Computed values

At the rMS-RPBEl level, NaAu3MnTe4 (P-43m) (remark: doubtful) shows an electronic DOS in a window of about ±0.2 eV centered on the Fermi energy of 0.447 states/eV per atom.